CoS2O6F2 [P-3]
functional: r²SCAN+U+rVV10
exfoliation energy: 12.3 meV Å⁻²
E_exf: 24 meV atom⁻¹
monolayer E_vac − E_VBM: 7.56 eV
monolayer electron affinity: 3.80 eV

PtSbS4 [#12]
functional: r²SCAN+rVV10
exfoliation energy: 20.1 meV Å⁻²
E_exf: 75 meV atom⁻¹
Fermi-level DOS of the isolated layer: 0.51 per eV per atom
Φ_monolayer: 5.04 eV
monolayer thickness excluding van der Waals radii: 2.93 Å

indium chromium fluoride In2Cr3F8 [#2]
functional: r²SCAN+U+rVV10
exfoliation energy: 15.3 meV Å⁻²
E_exf: 37 meV atom⁻¹
monolayer E_vac − E_VBM: 4.57 eV
monolayer electron affinity: 2.40 eV
monolayer thickness excluding van der Waals radii: 5.62 Å

LaI2 [I4/mmm]
functional: r²SCAN+rVV10
exfoliation energy: 16.7 meV Å⁻²
E_exf: 86 meV atom⁻¹
Fermi-level DOS of the isolated layer: 0.38 per eV per atom
Φ_monolayer: 3.82 eV
monolayer total magnetic moment: 0.17 μB per formula unit

Zr2SiAsTe2 [#115]
functional: r²SCAN+rVV10
exfoliation energy: 25.7 meV Å⁻²
E_exf: 60 meV atom⁻¹
Fermi-level DOS of the isolated layer: 0.23 per eV per atom
Φ_monolayer: 4.64 eV
monolayer thickness excluding van der Waals radii: 6.93 Å

C6H6BrClKNO3S [#14]
functional: r²SCAN+rVV10
exfoliation energy: 15.7 meV Å⁻²
E_exf: 13 meV atom⁻¹
monolayer E_vac − E_VBM: 6.23 eV
monolayer electron affinity: 2.84 eV
monolayer thickness excluding van der Waals radii: 15.95 Å

silicon monoselenide (SiSe) [#74]
functional: r²SCAN+rVV10
exfoliation energy: 11.7 meV Å⁻²
E_exf: 40 meV atom⁻¹
exfoliation energy E_exf referenced to a more stable stacking sequence: 16.7 meV Å⁻²
monolayer E_vac − E_VBM: 4.72 eV
monolayer electron affinity: 4.38 eV

Bi2GeSe4 [#166]
functional: r²SCAN+rVV10
exfoliation energy: 18.5 meV Å⁻²
E_exf: 38 meV atom⁻¹
monolayer E_vac − E_VBM: 5.87 eV

barium copper silicide Ba2CuSi [#160]
functional: r²SCAN+rVV10
exfoliation energy: 39.5 meV Å⁻²
E_exf: 162 meV atom⁻¹
Fermi-level DOS of the isolated layer: 0.64 per eV per atom
Φ_monolayer: 3.01 eV
monolayer total magnetic moment: 0.91 μB per formula unit

Na2Hf(OH)6 [R-3]
functional: r²SCAN+rVV10
exfoliation energy: 32.3 meV Å⁻²
E_exf: 65 meV atom⁻¹
exfoliation energy E_exf referenced to a more stable stacking sequence: 35.6 meV Å⁻²
monolayer E_vac − E_VBM: 5.90 eV

hafnium tritelluride (HfTe3) [#63]
functional: r²SCAN+rVV10
exfoliation energy: 21.5 meV Å⁻²
E_exf: 62 meV atom⁻¹
exfoliation energy E_exf referenced to a more stable stacking sequence: 23.8 meV Å⁻²
Fermi-level DOS of the isolated layer: 0.33 per eV per atom
Φ_monolayer: 5.11 eV

Nb2NiSe2S4 [C2/m]
functional: r²SCAN+rVV10
exfoliation energy: 22.1 meV Å⁻²
E_exf: 73 meV atom⁻¹
Fermi-level DOS of the isolated layer: 0.17 per eV per atom
valence–conduction band overlap in the monolayer: 0.52 eV
Φ_monolayer: 5.71 eV

intermetallic BaSrNiZn [#160]
functional: r²SCAN+rVV10
exfoliation energy: 41.4 meV Å⁻²
E_exf: 165 meV atom⁻¹
Fermi-level DOS of the isolated layer: 0.86 per eV per atom
vacuum potential jump across the isolated layer: 0.11 eV
monolayer thickness excluding van der Waals radii: 4.09 Å

calcium titanium selenide CaTi8Se16 [#164]
functional: r²SCAN+rVV10
exfoliation energy: 23.6 meV Å⁻²
E_exf: 41 meV atom⁻¹
Fermi-level DOS of the isolated layer: 0.43 per eV per atom
Φ_monolayer: 5.27 eV
monolayer total magnetic moment: 1.38 μB per formula unit

silver ruthenium bromide Ag2RuBr6 [#148]
functional: r²SCAN+rVV10
exfoliation energy: 16.2 meV Å⁻²
E_exf: 73 meV atom⁻¹
Φ_monolayer: 6.20 eV
monolayer total magnetic moment: 2 μB per formula unit

lead protactinium chloride PbPaCl6 [#12]
functional: r²SCAN+rVV10
exfoliation energy: 11.4 meV Å⁻²
E_exf: 66 meV atom⁻¹
monolayer E_vac − E_VBM: 5.34 eV

TiSeS [#11]
functional: r²SCAN+rVV10
exfoliation energy: 20.5 meV Å⁻²
E_exf: 71 meV atom⁻¹
exfoliation energy E_exf referenced to a more stable stacking sequence: 21.2 meV Å⁻²
Fermi-level DOS of the isolated layer: 0.08 per eV per atom
valence–conduction band overlap in the monolayer: 0.09 eV

nickel iridium selenide NiIrSe4 [#12]
functional: r²SCAN+rVV10
exfoliation energy: 38.4 meV Å⁻²
E_exf: 145 meV atom⁻¹
exfoliation energy E_exf referenced to a more stable stacking sequence: 39.8 meV Å⁻²
Fermi-level DOS of the isolated layer: 0.44 per eV per atom
Φ_monolayer: 5.43 eV

intermetallic Sr6RhPd [#38]
functional: r²SCAN+rVV10
exfoliation energy: 48.8 meV Å⁻²
E_exf: 265 meV atom⁻¹
Fermi-level DOS of the isolated layer: 0.55 per eV per atom
Φ_monolayer: 2.81 eV
monolayer thickness excluding van der Waals radii: 4.48 Å

InOAt [Pmmn]
functional: r²SCAN+rVV10
exfoliation energy: 18.2 meV Å⁻²
E_exf: 48 meV atom⁻¹
monolayer E_vac − E_VBM: 5.22 eV

CuSbSe2 [Cm]
functional: r²SCAN+rVV10
exfoliation energy: 19.0 meV Å⁻²
E_exf: 88 meV atom⁻¹
vacuum potential jump across the isolated layer: 0.59 eV
monolayer thickness excluding van der Waals radii: 2.82 Å

intermetallic BaSr2Ir [#8]
functional: r²SCAN+rVV10
exfoliation energy: 33.8 meV Å⁻²
E_exf: 208 meV atom⁻¹
exfoliation energy E_exf referenced to a more stable stacking sequence: 34.9 meV Å⁻²
Fermi-level DOS of the isolated layer: 0.84 per eV per atom
vacuum potential jump across the isolated layer: 0.25 eV

SnGe2TeSe2 [#36]
functional: r²SCAN+rVV10
exfoliation energy: 27.4 meV Å⁻²
E_exf: 86 meV atom⁻¹
interlayer binding energy without relaxation of the isolated layer: 33.6 meV Å⁻²

sodium osmium chloride Na2OsCl6 [#148]
functional: r²SCAN+rVV10
exfoliation energy: 12.1 meV Å⁻²
E_exf: 52 meV atom⁻¹
monolayer E_vac − E_VBM: 6.40 eV
monolayer electron affinity: 5.85 eV